Formula & Space group & Case & Theory & Remark & Result \\
\hline
reduced-density amorphous InGaZnO$_{4}$ (ρ = 4.75 g cm⁻³) & - & O atom (bonded to 3 In at 2.03 to 2.13 Å), quenched structure 2, no defects & LAK on r2SCAN geometries & such values missed their lab check; a learned potential made the glass & ¹⁷O quadrupole coupling C_Q (eQV_zz/h) 5.50 MHz \\
beta-Si$_{3}$N$_{4}$ & - & $\mathrm{Na_{Si}}$ defect, q = -3, w/o free-carrier scattering, directional avg. & HSE06 (partly with r2SCAN force constants) + T-matrix and Boltzmann transport & the same calculation in r2SCAN missed its lab check on dopants that give free carriers; the defect's scattering is probably a little low; this method makes the pure crystal's conductivity far too high & lattice heat conductivity for 1 × 10¹⁷ defects per cubic centimetre at 300 K 203 W/(m·K); κ$_{lat}$(300 K) at a defect concentration of 1×10¹⁸ cm⁻³ 195 W/(m·K); lattice thermal conductivity at 300 K for a defect concentration of 1 × 10¹⁹ cm⁻³ 147 W/(m·K); lattice heat conductivity for 1 × 10²⁰ defects per cubic centimetre at 300 K 65.1 W/(m·K) \\
hydroxylated m-HfO$_{2}$(-111), OH_t = 2.3 nm⁻² and OH_br = 2.3 nm⁻² (t = terminal, br = bridging) & - & reaction Mo(CO)6 → Mo(CO)5* + CO (neutral ligand's displacement), surface supercell of 1.31 nm² & rev-vdW-DF2//r2SCAN+rVV10 & not checked against measurements & overall reaction energy, from separated reactants to separated products 0.22 eV; E(adsorbed products) − E(separated reactants), before desorption -0.12 eV; ΔE$_{des}$ of the gaseous product 0.34 eV \\
α-quartz SiO2 & P3221 & Re on Si's site, net spin 4 μB at charge -1 and 3 μB at charge -2, in a metastable form at charge -2 & HISS & the spin is unsure & generalized coordinate change ΔQ, charge states -1/-2 10.62 amu^½ Å; maximum displacement of any atom between the q = -1 and q = -2 geometries 0.83 Å \\
isolated neutral Co–Ag atom pair & - & spin-polarized (unrestricted), lowest state found & scalar-relativistic MP2 & less sure, as one determinant describes the pair poorly; unlike r2SCAN's & N$_{α}$ − N$_{β}$ at R = 1.1 Å 2; N$_{α}$ − N$_{β}$ at R = 1.3 Å 0.00 \\
O penetration TS at IrSi(011) (Si-terminated) & - & axes b < a < c, 1.3 O atoms/nm², between its most stable site on the surface and that up to 2.15 Å deep & rev-vdW-DF2 & - & vertical position of O above the clean surface's outermost atoms -2.39 Å; nearest O–Si separation 1.69 Å; nearest O–Ir separation 2.09 Å; atoms-in-molecules (AIM) charge of oxygen -1.31 e \\
partially Br-substituted Si(100)-(2×1):H (one H per dimer atom, 0.8 H nm⁻² exchanged for Br) & - & cell area 1.18 nm² & r2SCAN+rVV10 & from a provisional projection & mean ICOHP of the intact Si–Si back bonds before modification, for surface Si bonded to 1 Br of the added atoms -5.35 eV; back-bond strength as mean ICOHP after modification, intact Si–Si bonds of surface Si bonded to 1 added Br -5.34 eV \\
gaseous WO2Me & - & name: methyldioxotungsten & ωB97X-D3(BJ) & - & centre-to-ligand W–O distance 1.699 Å; internuclear separation R(W–C) 2.106 Å; smallest carbon–tungsten–oxygen angle 112 °; maximum C–W–O valence angle 113 °; O–W–O angle 112 ° \\